Computed values

LaRuSi (P4/nmm)
functional: r2SCAN
plasma energy in r2SCAN: 3.53 eV
resistivity at 300 K of a square wire 8 nm wide in r2SCAN: 55.3 μΩ cm
phonon-limited resistivity at 77 K by Ziman's formula in r2SCAN: 9.90 μΩ cm
rise of the phonon-limited resistivity with temperature at 300 K in r2SCAN: 0.36 % per K
Drude lifetime of the electrons at 300 K in r2SCAN: 7.3 fs
ratio of the highest to the lowest resistivity by direction in r2SCAN: 1.34

Hf2CBi (P63/mmc)
functional: r2SCAN
plasma energy in r2SCAN: 5.71 eV
resistivity at 300 K of a square wire 8 nm wide in r2SCAN: 23.5 μΩ cm
phonon-limited resistivity at 77 K by Ziman's formula in r2SCAN: 3.59 μΩ cm
rise of the phonon-limited resistivity with temperature at 300 K in r2SCAN: 0.36 % per K
Drude lifetime of the electrons at 300 K in r2SCAN: 8.1 fs
ratio of the highest to the lowest resistivity by direction in r2SCAN: 2.93